Computed values

Task: estimate the rVV10 result for a 2D sheet of Co1 Mn1 Te2 (P-4m2) (layer count 3) (remark: doubtful: the cells may be in different spin or electronic states, so their differences needn't come from the stated change).
Answer: total magnetic moment per atom 0.7 μB per atom

Q: What does PBEsol give for a (100) slab of Co1 Cu2 Ni3 (Pmn21) (film 6.2 angstroms in thickness)?
A: The total magnetic moment per atom is 0.6 μB per atom.

Task: estimate the HISS result for a (110) slab of Fe1 Mn3 Ni2 (P4/mmm) (film 6.0 angstroms in thickness).
Answer: total magnetic moment per atom 2.8 μB per atom

Task: estimate the WC result for a (100) slab of Cu2 Mn1 S4 Si1 (I-42m) (film 13.2 angstroms in thickness).
Answer: total magnetic moment per atom 0.6 μB per atom

Q: What does HSE12s give for Br10 Hf3 I2 Ti1 (Cm)?
A: The total magnetic moment per atom is 0.1 μB per atom.

Q: What does r2SCAN give for a (110) slab of L21 MnCu2Al (film 8.3 angstroms in thickness)?
A: The total magnetic moment per atom is 1.0 μB per atom.

Task: estimate the BEEF-vdW result for HfZrCo2Ni2In2 (P-4m2).
Answer: total magnetic moment per atom 0.3 μB per atom

Q: What does PBEsol give for Al1 Fe1 Ni6 (P4/mmm)?
A: The total magnetic moment per atom is 0.7 μB per atom.

Task: estimate the PBEsol result for Co7 Ni1 (Immm).
Answer: total magnetic moment per atom 1.5 μB per atom

Task: estimate the PBEsol result for PuNiC2 (Amm2).
Answer: total magnetic moment per atom 1.3 μB per atom

Task: estimate the r²SCAN+D3(BJ) result for a (110) slab of Ba2 La1 O6 Rh1 (Fm-3m) (film 6.0 angstroms in thickness).
Answer: total magnetic moment per atom 0.2 μB per atom

Task: estimate the PBEsol result for a slab model of the (110) surface of Co1 Mn2 Zn1 (roughly 8 Å in thickness, outermost Zn sites occupied by Ge) (remark: doubtful).
Answer: total magnetic moment per atom 1.1 μB per atom

Task: estimate the HISS result for Mn1 Sn1 Te4 Tl2 (I-42m) (remark: not the ground state).
Answer: total magnetic moment per atom 0.6 μB per atom

Task: estimate the r2SCAN result for Co1 Pd3 (I4/mmm).
Answer: total magnetic moment per atom 0.7 μB per atom
In experiments on Co1 Pd3 (phase not stated), the saturation moment per atom is 0.85 μB (extrapolated to 0 K and infinite field, magnetic induction).

Q: What does TASK give for CrAsTe (P213)?
A: The total magnetic moment per atom is 1.0 μB per atom.

Q: What does LDA give for the (100) surface of MgMnP (P4/nmm) (7.4 Å film)?
A: The total magnetic moment per atom is 0.8 μB per atom.

Task: estimate the OFR2 result for Br1 Cu1 O2 (R-3m).
Answer: total magnetic moment per atom 0.2 μB per atom

Task: estimate the PBEsol result for SmTiGe (I4/mmm).
Answer: total magnetic moment per atom 2.2 μB per atom

Q: What does HSE06 give for Br6 Ca2 Mn1 (C2/m)?
A: The total magnetic moment per atom is 0.6 μB per atom.

Q: What does TASK give for Mn1 S3 Se3 Ti2 (Cm)?
A: The total magnetic moment per atom is 0.3 μB per atom.

Q: What does PBEsol+SOC give for potassium hexabromoiridate (C2/m)?
A: The total magnetic moment per atom is 0.0 μB per atom.

Task: estimate the HSE06 result for Ba2FeBiO6 (Fm-3m) (remark: not the ground state).
Answer: total magnetic moment per atom 0.3 μB per atom

Q: What does HSE06 give for the (10-11) surface of Fe3Al (P63/mmc) (9.0 Å film)?
A: The total magnetic moment per atom is 2.1 μB per atom.

Task: estimate the HSE06 result for O1 V1 Zr3 (Cmcm).
Answer: total magnetic moment per atom 0.5 μB per atom

Q: What does rVV10 give for a 2D sheet of copper sulphate (P21/m) (layer count 3) (remark: not the ground state)?
A: The total magnetic moment per atom is 0.2 μB per atom.

Q: What does r2SCAN give for Ag1 Au1 Cr1 Pd1 (Pmmm)?
A: The total magnetic moment per atom is 1.1 μB per atom.

Task: estimate the PBEsol result for a slab model of the (001) surface of Al3 Fe4 (slab thickness ca. 10 Å, Miller indices {100} in the underlying cubic lattice, Si substitution at the outermost Al positions).
Answer: total magnetic moment per atom 1.2 μB per atom

Q: What does MS0 give for Ce2Pd4PtGa3 (P-4m2) (remark: doubtful: the cells may be in different spin or electronic states, so their differences needn't come from the stated change)?
A: The total magnetic moment per atom is 0.2 μB per atom.

Task: estimate the HSE06 result for a (100) slab of C1 Cr2 La2 Si2 (I4/mmm) (film 9.9 angstroms in thickness).
Answer: total magnetic moment per atom 0.6 μB per atom

Q: What does PBEsol give for Fe6 Ge4 Sc1 (R-3m) (remark: not the ground state)?
A: The total magnetic moment per atom is 0.9 μB per atom.

Q: What does HSE06 give for Fe4Pt4Pd2MnNi5 (P2/m)?
A: The total magnetic moment per atom is 1.6 μB per atom.

Q: What does HSE06 give for Heusler TmPd2Sn?
A: The total magnetic moment per atom is 0.5 μB per atom.